theta-Al2O3 (C2/m, no. 12), pair made of F substituting for O and H in an interstitial position (F_O–H_i), charge -1, spin 1/2, on the O site with 3 Al at a mean 1.83 Å, about C1 symmetry, nucleus: Al with 6 O at 1.79 to 2.03 Å, 3.24 Å from the atom with the most spin / HSE06 (remark: this charge is never the stable one) / e²qQ/h of ²⁷Al: -7.81 MHz / quadrupolar asymmetry parameter ηQ: 0.53 / Voronoi spin population of the atom: 0.013 electrons / net s-electron spin within the atom's projector augmented-wave sphere: 0.008 electrons / site-projected net spin of p character (PAW sphere): 0.005 electrons / atomic d spin population ρd (PAW sphere): 0.002 electrons
w-AlN, pair made of Hf substituting for Al and a missing Al atom (Hf_Al–v_Al), charge -1, spin 1/2, about C1 symmetry, nucleus: Al with 4 N at 1.88 to 1.90 Å, 4.6 Å from the atom with the most spin / PBEsol on HSE06 geometries / e²qQ/h of ²⁷Al: 1.84 MHz / Voronoi spin population of the atom: 0.004 electrons